Cu2O(100) at a bridging OH coverage of 5.6 nm⁻² (a proxy for the native oxide on Cu) versus amorphous SiO2 at a surface OH coverage of 4.1 nm⁻², initial uptake of dicarbonyl(methylcyclopentadienyl)(nitrosyl)molybdenum with no inhibitor, under 10 Pa of precursor; transition-state theory on rev-vdW-DF2//r²SCAN+rVV10 (no better than guessing on published processes) (remark: this method missed its lab check on sticking probabilities; first steps on ideal surfaces, not a film's selectivity; one patch of a glass that a learned potential made; the slab has a lower form; this approach missed its lab check on selectivity); log10 of the uptake rate on oxidised Cu over that on SiO2 at 150 °C: 2.9; log10 of the uptake rate on oxidised Cu over that on SiO2 at 250 °C: 2.2; log10 of the uptake rate on oxidised Cu over that on SiO2 at 350 °C: 1.8